Al$_{5}$Ni$_{4}$Co [P4/mmm] by SevenNet-0 (machine-learned potential) -> shear modulus (VRH average) 44.77 GPa, Young's modulus E in the Hill approximation 123.6 GPa, elastic stiffness coefficient c$_{11}$ 198.4 GPa, elastic stiffness coefficient c$_{12}$ 157.6 GPa, elastic stiffness coefficient c$_{13}$ 158.7 GPa, elastic stiffness coefficient c$_{33}$ 204.0 GPa
CuAuSb [Pmm2], neutral $\mathrm{Sb_{i}}$, relative to the pure elements, supercell of 24 atoms by DFT (r2SCAN) (remark: doubtful: it includes the strain energy of another functional's geometry) -> formation energy E$_{f}$ 3.27 eV